Simulation summary

Crystal  Symmetry  Case  Theory  Remark  Formation energy [eV]
Ga2AlAs3  #1  neutral Al vacancy (site 1 of 2), 24-atom cell, μi = μi(pure element)  PET-OMAD-S+D3(BJ) (machine-learned potential)  -  3.42
Ga2AlP2As  #156  neutral Ga self-interstitial, 24-atom cell, μi = μi(pure element)  GGA-PBEsol  doubtful  3.02
ordered Ge2.5Si0.5N4  #82  neutral Ge vacancy (site 2 of 2), 28-atom cell, μi = μi(pure element)  PET-OMat-S (machine-learned potential)  -  7.77
ordered Si0.5Ge0.125Sn0.375  #160  neutral antisite Si on the Ge sublattice, 32-atom cell, μi = μi(pure element)  GGA-PBE  doubtful: it includes the strain energy of another functional's geometry  0.10
In5AlP4As2  #156  neutral In self-interstitial, 36-atom cell, μi = μi(pure element)  LDA  doubtful: it includes the strain energy of another functional's geometry  2.03
Mg2SnSiN4  I-4  neutral Mg vacancy (site 2 of 2), 32-atom cell, from the pure elements  SCAN  doubtful: it includes the strain energy of another functional's geometry  6.70
γ-CuI  F-43m  neutral F interstitial, 32-atom cell, Cu-rich  GGA-PBEsol  -  -1.70
W2GeSi3  Pm  neutral W vacancy (next to 1 Ge and 9 Si), 24-atom cell, from the pure elements  LDA  doubtful: it includes the strain energy of another functional's geometry  3.16